{"formula": "Cl at the Σ17 (530)[001] symmetric tilt grain boundary in bcc W", "case": "1.14 solute atoms per nm²", "xc": "r²SCAN", "remark": "this method missed its lab check", "segregation energy from its most stable site in bulk W (negative if bound) (most stable site) [eV]": -2.80}
{"formula": "Si diffusion along the coincidence interface of W(110) with N-terminated TiN(111)", "case": "matched at 14:13 surface cells, rotated by 0.8°, TiN strained by 0.8% and -2.2%", "xc": "GGA-PBEsol", "remark": "the same calculation in r2SCAN missed its lab check; an idealized interface", "segregation energy from its most stable site in bulk W (negative if bound) [eV]": -0.39}